Compound & Theory & Result \\
\hline
film of YH2 (110) [Fm-3m] on TiO2 (110) [P4_2/mnm] & r2SCAN+rVV10 & shortest distance across 2.24 Å; interface dipole -3.29 eV \\
BeS (110) [F-43m] deposited on BaTiO3 (110) [P4mm] & r2SCAN+rVV10 with HSE06 band edges & valence offset (film less substrate) 1.74 eV; conduction offset (film less substrate) 2.53 eV \\